DFT results

We ran r2SCAN+rVV10 on SiH2I2 adsorbed on bare wurtzite ZnO(10-10) (coverage 0.75 per nm², intact) (remark: not checked against measurements; at best metastable, as a reacted form is lower in r2SCAN+rVV10) and found that its adsorption energy (negative if bound) is -1.10 eV.

When MoO2Cl2 on the GaN(0001) surface with three F atoms per four top-layer Ga (coverage 0.95 per nm², intact) is calculated with ωB97M-V//r2SCAN+rVV10 (remark: not checked against measurements; the slab has an unscreened polarization field; a bond of the surface opens), the adsorption energy (negative if bound) is -1.99 eV.

When CF4 adsorption on Ge(100)-2×1 with a single H on each atom of every dimer (coverage 0.78 per nm², intact) is calculated with rev-vdW-DF2//r2SCAN+rVV10 (remark: not checked against measurements), the adsorption energy (negative if bound) is -0.14 eV.

We ran optB88-vdW//rev-vdW-DF2 on HCl adsorbed on Si-terminated IrSi(011) (axes b < a < c) precovered with 5.1 OH per nm² (1.57 nm² cell) (remark: the same calculation in rev-vdW-DF2 missed its lab check on clean surfaces) and found that its adsorption energy (negative if bound) is -0.49 eV and its change in adsorption energy from the clean surface (positive if weaker) is -0.12 eV.

We ran ωB97M-V//r2SCAN+rVV10 on BCl3 adsorbed on bare zinc-blende ZnS(110) (coverage 0.82 per nm², intact) (remark: the same calculation in r2SCAN+rVV10 missed its lab check) and found that its adsorption energy (negative if bound) is -0.98 eV.

We ran HSE06-D3//r2SCAN+rVV10 on HNMe2 adsorbed on AlN(10-10), with one NH2 on each top Al and one H on each top N (coverage 1.08 per nm², intact) (remark: not checked against measurements) and found that its adsorption energy (negative if bound) is -0.53 eV.

When AlI3 adsorbed on Al-terminated θ-CuAl2(001) precovered with 2.2 dmap per nm² (1.83 nm² cell, dmap: 1-dimethylamino-2-propoxide) is calculated with r2SCAN+rVV10//rev-vdW-DF2 (remark: the same calculation in rev-vdW-DF2 missed its lab check on clean surfaces; the surface itself rearranges), the adsorption energy (negative if bound) is -2.28 eV.

When adsorption structure of SnCl4 on bare, non-hydroxylated m-HfO2(-111) (coverage 0.76 per nm², intact) is calculated with HSE06-D3//r2SCAN+rVV10 (remark: not checked against measurements), the adsorption energy (negative if bound) is -2.97 eV.

We ran RPBE on H2O2 adsorbed on the clean Pd(111) surface (coverage 0.95 per nm², intact) (remark: the same calculation in r2SCAN+rVV10 missed its lab check; at best metastable, as a reacted form is lower in r2SCAN+rVV10) and found that its adsorption energy (negative if bound) is -0.06 eV.

When N2 on Ru(0001) with 1.3 dmpd nm⁻² preadsorbed (1.59 nm² cell, dmpd: 2,4-dimethylpentadienyl) is calculated with r2SCAN+rVV10//rev-vdW-DF2 (remark: the same calculation in rev-vdW-DF2 missed its lab check on clean surfaces), the adsorption energy (negative if bound) is -0.85 eV.

When H2 adsorbed on the Mo(110) surface precovered with 1.8 × 10^14 CH2CHCHCH2/cm² (1.12 nm² cell) is calculated with optB88-vdW//rev-vdW-DF2 (remark: the same calculation in rev-vdW-DF2 missed its lab check on clean surfaces; the layer has a lower arrangement that the search missed), the adsorption energy (negative if bound) is -0.41 eV.

When HCHO adsorbed on Rh(111) precovered with 11.9 F per nm² (1.01 nm² cell) is calculated with r2SCAN+rVV10//rev-vdW-DF2 (remark: the same calculation in rev-vdW-DF2 missed its lab check on clean surfaces; the slab's lower magnetic state isn't used), the adsorption energy (negative if bound) is -1.43 eV and the change in adsorption energy from the clean surface (positive if weaker) is -0.03 eV.